Computed values

Calculations on CaO4Ti2 (space group I41/a, tetragonal) with r²SCAN+U yield a first-neighbor distance r(Ti–O) of 2.01 angstrom and a first-neighbor distance r(Ca–O) of 2.20 angstrom. With DFT (r2SCAN), we obtain for F6Na2Th (space group P321, trigonal) an electron effective mass along c of 8.4 m₀. Calculations on WCrIr2 (space group I4/mmm) with DFT (r2SCAN) yield a first-neighbor distance r(Cr–Ir) of 2.71 angstrom and a first-neighbor distance r(W–Ir) of 2.71 angstrom. Calculations on Cl6LiMnSr (space group C2, monoclinic) with r²SCAN+U+rVV10 yield a ⟨V_Bader⟩(Li) of 3.5 Å³, a ⟨V_Bader⟩(Sr) of 19.2 Å³, a ⟨V_Bader⟩(Mn) of 9.5 Å³ and a ⟨V_Bader⟩(Cl) of 30.9 Å³. Calculations on CoGa3Mg2 (space group Cmcm, orthorhombic) with DFT (r2SCAN) (remark: metallic, and in good metals electrons carry most of the heat) yield a K/G of 1.77, a longitudinal wave velocity of 5.05 km/s, a S-wave velocity V_S of 2.87 km/s, a Debye-averaged speed of sound of 3.19 km/s, a characteristic Debye temperature Θ of 380 K and an amorphous limit of the lattice thermal conductivity of 0.96 W m-1 K-1. Calculations on B-site ordered inverse spinel Fe2NiO4 (space group P4122, tetragonal) with r²SCAN+U yield a 300 K effective density of valence-band states N_V of 3.4e+19 cm^-3, a spacing between the uppermost valence band and the next one of like spin of 0.00 eV and an absolute energy difference between the majority- and minority-spin VBMs of 0.62 eV. With DFT (r2SCAN), we obtain for CaGe2PtRu (space group I-4m2, tetragonal) a real part of the dielectric function at 633 nm of 1.1 and an imaginary dielectric function ε_2(633 nm) of 17. With r²SCAN+U, we obtain for MnO8Sb2V (space group Cmmm, orthorhombic) an E above hull of 38 meV atom⁻¹, a theoretical density of 5.92 g/cm³ and a formation energy per atom including spin-orbit coupling of -1.928 eV per atom.